Relaxed structures from a DFT study of a free-standing (100) film of 6 cation layers cut from antipolar orthorhombic (Pbca) Hf0.5Zr0.5O2; indexed on a 10.0 × 5.2 × 5.1 Å cell, Hf and Zr in alternate planes, at +1.5% biaxial strain, bare

They can include metastable forms, forms that only their symmetry keeps from distorting, and reference structures, such as a clean host or a free molecule. Many lattices were held, and may come from another functional. Learned potentials proposed many of the starting structures, and made any amorphous part.

A film (6 Hf, 24 O and 6 Zr atoms), relaxed in r2SCAN+rVV10:
36
Lattice="5.1393 0 0 0 5.3171 0 0 0 28.2" pbc="T T F"
O 4.786 3.565 7.005
O 2.208 4.447 7.016
Zr 3.147 3.022 7.966
Hf 0.582 4.949 8.058
O 4.449 1.223 8.77
O 1.857 1.391 8.775
O 1.737 3.925 9.444
O 4.32 4.003 9.442
Zr 3.067 0.247 10.208
Hf 0.491 2.383 10.203
O 1.211 0.754 11.194
O 3.793 1.898 11.173
O 0.605 3.403 11.994
O 3.166 4.571 12.021
Zr 3.888 2.874 12.981
Hf 1.322 5.067 12.983
O 0.052 1.251 13.826
O 2.601 1.366 13.831
O 2.516 3.909 14.373
O 5.106 4.025 14.368
Zr 3.819 0.216 15.218
Hf 1.246 2.408 15.216
O 1.963 0.744 16.205
O 4.541 1.912 16.179
O 1.357 3.413 17.005
O 3.914 4.556 17.027
Zr 4.641 2.906 17.992
Hf 2.077 5.041 17.996
O 0.831 1.267 18.755
O 3.387 1.345 18.757
O 3.258 3.882 19.43
O 0.711 4.05 19.424
Hf 1.986 2.291 20.141
Zr 4.56 0.363 20.233
O 2.922 0.908 21.195
O 0.36 1.789 21.183

A film (6 Hf, 24 O and 6 Zr atoms), relaxed in r2SCAN+rVV10:
36
Lattice="5.1393 0 0 0 5.3171 0 0 0 29.1" pbc="T T F"
O 0.195 0.043 7.02
O 2.805 2.947 7.303
Zr 4.085 1.341 7.871
Hf 1.465 4.157 8.135
O 0.228 2.637 8.627
O 2.552 0.476 8.998
O 5.076 0.228 9.582
O 2.23 3.416 10.009
Hf 1.048 1.744 10.445
Zr 3.607 4.698 10.802
O 4.822 3.037 11.215
O 2.542 1.017 11.73
O 0.032 0.649 12.133
O 2.876 3.943 12.659
Zr 4.078 2.251 13.044
Hf 1.498 5.227 13.451
O 0.324 3.541 13.827
O 2.574 1.513 14.375
O 5.137 1.129 14.725
O 2.247 4.419 15.272
Hf 1.073 2.733 15.648
Zr 3.633 0.393 16.055
O 4.835 4.016 16.441
O 2.539 1.994 16.967
O 0.029 1.625 17.37
O 2.889 4.922 17.885
Zr 4.104 3.261 18.297
Hf 1.523 0.898 18.655
O 0.341 4.543 19.091
O 2.635 2.414 19.518
O 0.02 2.166 20.102
O 2.343 0.005 20.473
Hf 1.106 3.802 20.965
Zr 3.626 1.302 21.229
O 4.905 5.013 21.797
O 2.376 2.599 22.08
